Simulation summary

Calculations on delafossite YCuO2 (R-3m) with DFT-HSE06 yield a computed band gap of 3.97 eV. Experimentally, YCuO2 (phase not stated) has an optical gap of 3.5 eV.

With WC, we obtain for Co3GeSi (No. 63) a computed band gap of 0.00 eV.

Calculations on V5Se2S2 (C2/m) with DFT-HSE06 yield a computed band gap of 0.00 eV.

Calculations on InGaZnO4 (No. 160) with r2SCANh yield a computed band gap of 2.62 eV. In experiments on InGaZnO4 (R-3m), the band gap is 3.5 eV (single crystal).

Calculations on YGe2 (No. 191) with SCAN yield a computed band gap of 0.00 eV. Experimentally, YGe2 (phase not stated) has a band gap of 0 eV (a metal, no gap).

With DFT-HSE06, we obtain for Sr2LiCuP2 (No. 25) a computed band gap of 0.58 eV.

Calculations on CrHfCN (No. 43) with HSE12s yield a computed band gap of 0.00 eV.

With PBEsol+DMFT, we obtain for CoPt6Fe5 (No. 65) (under an applied pressure of 10 GPa) a computed band gap of 0.00 eV.